Simulation summary

bare Pnma-NiSi(010) (shortest cell edge along b), N atom (bonded to 2 Si and 2 Ni of the surface) of reacted NF3 (split into N (on Ni and Si) and 3 × F (on Si)), coverage 0.89 per nm²
functional: r²SCAN+rVV10
remark: the thin slab distorts; the surface is metastable, as it has a lower form; other products may be lower
shortest N(adsorbate)–Si(surface) bond length: 1.76 angstrom
distance from N to the farthest surface Si atom bonded to it: 1.79 angstrom
shortest N(adsorbate)–Ni(surface) bond length: 1.89 angstrom
distance from N to the farthest surface Ni atom bonded to it: 1.95 angstrom
vertical distance above the highest heavy atom of the adsorbate-free surface: 0.1 angstrom

β-Si3N4(0001) (6.0 NH2/nm², 6.0 NH/nm²), surface N atom (bonded to 3 Si, and to Ru of the adsorbate; 1.1 Å below the adsorbate-free surface's top heavy atom) beside the adsorbed product of the step N-H* + RuCp2 → N-Ru(C5H5)* + CpH, coverage 0.67 per nm²
functional: r²SCAN+rVV10
remark: the product may have lower forms
smallest bonded N–Si distance: 1.77 angstrom
N-Si bond length (max): 1.78 angstrom
length of the N-Ru bond to the adsorbed species: 2.50 angstrom